According to the study of a defect (r2SCAN, against HSE06's band edges, with one trapped carrier's self-interaction removed), B$_\text{Ge}$ in orthorhombic BeAlGeN$_{3}$ [Cmc2$_{1}$, #36] has a ΔH$_{f}$ of the defect at E$_{F}$ = E$_{VBM}$ + E$_{g}$/2 in its most favorable growth limit of 1.64 eV.
According to the study of a defect (r2SCAN, against HSE06's band edges, with one trapped carrier's self-interaction removed), V$_\text{Li}$ in tetragonal LiAlGeSiN$_{4}$ [I-4, #82] has a ΔH$_{f}$ of the defect at E$_{F}$ = E$_{VBM}$ + E$_{g}$/2 in its most favorable growth limit of 2.69 eV.
At the the study of a defect (r2SCAN+rVV10, against HSE06's band edges) level, Sb$_\text{Te}$ in orthorhombic lithium telluride (Li$_{2}$Te) [Pnma, #62] shows a ΔH$_{f}$ of the defect at E$_{F}$ = E$_{VBM}$ + E$_{g}$/2 in its most favorable growth limit of 0.21 eV.
According to the study of a defect (r2SCAN, against HSE06's band edges), H$_\text{i}$ in cubic zirconium tungstate [P2$_{1}$3, #198] has a ΔH$_{f}$ of the defect at E$_{F}$ = E$_{VBM}$ + E$_{g}$/2 in its most favorable growth limit of -0.12 eV.
According to the study of a defect (r2SCAN, against HSE06's band edges, with one trapped carrier's self-interaction removed), Ag$_\text{Cd}$ in monoclinic Li$_{2}$CdSiS$_{4}$ [C2, #5] has a ΔH$_{f}$ of the defect at E$_{F}$ = E$_{VBM}$ + E$_{g}$/2 in its most favorable growth limit of -0.65 eV.
According to the study of a defect (r2SCAN+rVV10, against HSE06's band edges, with one trapped carrier's self-interaction removed), Cd$_\text{In}$ in tetragonal strontium indium sulfide (SrIn$_{2}$S$_{4}$) [I422, #97] has a ΔH$_{f}$ of the defect at E$_{F}$ = E$_{VBM}$ + E$_{g}$/2 in its most favorable growth limit of 0.73 eV.
At the the study of a defect (r2SCAN, against HSE06's band edges, with one trapped carrier's self-interaction removed) level, K$_\text{Sr}$ in tetragonal strontium gallium tantalate (Sr$_{2}$GaTaO$_{6}$) [I4/m, #87] shows a ΔH$_{f}$ of the defect at E$_{F}$ = E$_{VBM}$ + E$_{g}$/2 in its most favorable growth limit of -0.38 eV.
According to the study of a defect (r2SCAN, against HSE06's band edges), H$_\text{i}$ in 4H-gallium arsenide [P6$_{3}$mc, #186] has a ΔH$_{f}$ of the defect at E$_{F}$ = E$_{VBM}$ + E$_{g}$/2 in its most favorable growth limit of 2.17 eV.
According to the study of a defect (r2SCAN, against HSE06's band edges, with one trapped carrier's self-interaction removed), K on Ba's site in Ba3PtZrSe2S4 [Cc] has a ΔH$_{f}$ of the defect at E$_{F}$ = E$_{VBM}$ + E$_{g}$/2 in its most favorable growth limit of 0.07 eV.
At the the study of a defect (r2SCAN, against HSE06's band edges) level, B$_\text{Si}$ in chalcopyrite zinc silicon nitride shows a ΔH$_{f}$ of the defect at E$_{F}$ = E$_{VBM}$ + E$_{g}$/2 in its most favorable growth limit of 2.35 eV.
According to the study of a defect (r2SCAN, against HSE06's band edges), Cl$_\text{i}$ in rhombohedral Mg$_{3}$WO$_{6}$ [R-3, #148] has a ΔH$_{f}$ of the defect at E$_{F}$ = E$_{VBM}$ + E$_{g}$/2 in its most favorable growth limit of 5.43 eV and an interstitial incorporation energy of chlorine from its elemental phase, with the Fermi level at the centre of the band gap of 4.23 eV.
At the the study of a defect (r2SCAN, against HSE06's band edges) level, interstitial F in Sc2TiO5 [Cmc21] shows a ΔH$_{f}$ of the defect at E$_{F}$ = E$_{VBM}$ + E$_{g}$/2 in its most favorable growth limit of 0.99 eV and an interstitial incorporation energy of fluorine from its elemental phase, with the Fermi level at the centre of the band gap of -2.13 eV.
At the the study of a defect (r2SCAN+rVV10, against HSE06's band edges, with one trapped carrier's self-interaction removed) level, Al$_\text{Si}$ in monoclinic ordered MgSn$_{0.5}$Si$_{0.5}$N$_{2}$ [Pc, #7] shows a ΔH$_{f}$ of the defect at E$_{F}$ = E$_{VBM}$ + E$_{g}$/2 in its most favorable growth limit of 0.80 eV.
At the the study of a defect (r2SCAN, against HSE06's band edges, with one trapped carrier's self-interaction removed) level, interstitial Li in SmAlO3 [Pnma] shows a ΔH$_{f}$ of the defect at E$_{F}$ = E$_{VBM}$ + E$_{g}$/2 in its most favorable growth limit of 1.84 eV and an interstitial incorporation energy of lithium from its elemental phase, with the Fermi level at the centre of the band gap of 1.48 eV.
According to the study of a defect (r2SCAN, against HSE06's band edges), P$_\text{S}$ in orthorhombic NaLi$_{2}$AlS$_{3}$ [Pnma, #62] has a ΔH$_{f}$ of the defect at E$_{F}$ = E$_{VBM}$ + E$_{g}$/2 in its most favorable growth limit of 0.98 eV.
At the the study of a defect (r2SCAN, against HSE06's band edges, with one trapped carrier's self-interaction removed) level, Sb$_\text{Se}$ in orthorhombic Zn$_{2}$BeSe$_{3}$ [Cmc2$_{1}$, #36] shows a ΔH$_{f}$ of the defect at E$_{F}$ = E$_{VBM}$ + E$_{g}$/2 in its most favorable growth limit of 1.09 eV.
At the the study of a defect (r2SCAN, against HSE06's band edges, with one trapped carrier's self-interaction removed) level, P on S's site in LiAgZnGaAlS5 [P21] shows a ΔH$_{f}$ of the defect at E$_{F}$ = E$_{VBM}$ + E$_{g}$/2 in its most favorable growth limit of 0.86 eV.
At the the study of a defect (r2SCAN, against HSE06's band edges, with one trapped carrier's self-interaction removed) level, N$_\text{O}$ in tetragonal Ba$_{2}$Sr$_{2}$ZnSc$_{2}$HfO$_{8}$Te$_{2}$ [I-4m2, #119] shows a ΔH$_{f}$ of the defect at E$_{F}$ = E$_{VBM}$ + E$_{g}$/2 in its most favorable growth limit of 1.48 eV.
At the the study of a defect (r2SCAN+rVV10, against HSE06's band edges) level, Ta$_\text{Mo}$ in orthorhombic Mo$_{2}$SiS$_{6}$ [Cmm2, #35] shows a ΔH$_{f}$ of the defect at E$_{F}$ = E$_{VBM}$ + E$_{g}$/2 in its most favorable growth limit of -0.14 eV.
At the the study of a defect (r2SCAN+rVV10, against HSE06's band edges) level, interstitial H in Cu2ZnGeSe4 [I-4] shows a ΔH$_{f}$ of the defect at E$_{F}$ = E$_{VBM}$ + E$_{g}$/2 in its most favorable growth limit of 1.81 eV.
At the the study of a defect (r2SCAN+rVV10, against HSE06's band edges) level, H$_\text{i}$ in tetragonal HgZn$_{2}$Be$_{2}$Te$_{5}$ [I-4m2, #119] shows a ΔH$_{f}$ of the defect at E$_{F}$ = E$_{VBM}$ + E$_{g}$/2 in its most favorable growth limit of 1.42 eV.
At the the study of a defect (r2SCAN+rVV10, against HSE06's band edges) level, H$_\text{i}$ in half-Heusler TiPtGe [F-43m, #216] shows a ΔH$_{f}$ of the defect at E$_{F}$ = E$_{VBM}$ + E$_{g}$/2 in its most favorable growth limit of 1.91 eV.
At the the study of a defect (r2SCAN, against HSE06's band edges) level, P$_\text{S}$ in monoclinic Li$_{2}$AgGaSiS$_{5}$ [P2$_{1}$, #4] shows a ΔH$_{f}$ of the defect at E$_{F}$ = E$_{VBM}$ + E$_{g}$/2 in its most favorable growth limit of 1.09 eV.
At the the study of a defect (r2SCAN+rVV10, against HSE06's band edges) level, H$_\text{i}$ in orthorhombic W$_{3}$TeSe$_{5}$ [Cmc2$_{1}$, #36] shows a ΔH$_{f}$ of the defect at E$_{F}$ = E$_{VBM}$ + E$_{g}$/2 in its most favorable growth limit of 1.49 eV.
According to the study of a defect (r2SCAN, against HSE06's band edges), N on O's site in Y2Si2O7 [Pnma] has a ΔH$_{f}$ of the defect at E$_{F}$ = E$_{VBM}$ + E$_{g}$/2 in its most favorable growth limit of 1.70 eV.
According to the study of a defect (r2SCAN, against HSE06's band edges), H$_\text{i}$ in monoclinic ordered BeSiSb$_{0.5}$As$_{1.5}$ [Pc, #7] has a ΔH$_{f}$ of the defect at E$_{F}$ = E$_{VBM}$ + E$_{g}$/2 in its most favorable growth limit of 1.66 eV.
At the the study of a defect (r2SCAN+rVV10, against HSE06's band edges) level, H$_\text{i}$ in orthorhombic silicon diiodide (SiI$_{2}$) [Pnma, #62] shows a ΔH$_{f}$ of the defect at E$_{F}$ = E$_{VBM}$ + E$_{g}$/2 in its most favorable growth limit of 2.00 eV and a formation energy of interstitial H⁺ with the Fermi level at the valence band maximum of 1.22 eV.
At the the study of a defect (r2SCAN+rVV10, against HSE06's band edges) level, H$_\text{i}$ in rhombohedral PdW$_{4}$Mo$_{3}$S$_{14}$ [R3, #146] shows a ΔH$_{f}$ of the defect at E$_{F}$ = E$_{VBM}$ + E$_{g}$/2 in its most favorable growth limit of 1.84 eV.
At the the study of a defect (r2SCAN, against HSE06's band edges) level, As$_\text{Si}$ in tetragonal ordered Cd$_{0.5}$Zn$_{0.5}$SiP$_{2}$ [I-4, #82] shows a ΔH$_{f}$ of the defect at E$_{F}$ = E$_{VBM}$ + E$_{g}$/2 in its most favorable growth limit of 1.16 eV.
According to the study of a defect (r2SCAN, against HSE06's band edges), interstitial H in AuTaO3 [C2/m] has a ΔH$_{f}$ of the defect at E$_{F}$ = E$_{VBM}$ + E$_{g}$/2 in its most favorable growth limit of 1.71 eV.
At the the study of a defect (r2SCAN, against HSE06's band edges) level, interstitial H in Rb2WSe4 [Pnma] shows a ΔH$_{f}$ of the defect at E$_{F}$ = E$_{VBM}$ + E$_{g}$/2 in its most favorable growth limit of 1.67 eV and a formation energy of interstitial H⁺ with the Fermi level at the valence band maximum of 0.64 eV.
According to the study of a defect (r2SCAN, against HSE06's band edges), interstitial H in AgCuBeSiTe4 [Pc] has a ΔH$_{f}$ of the defect at E$_{F}$ = E$_{VBM}$ + E$_{g}$/2 in its most favorable growth limit of 1.45 eV.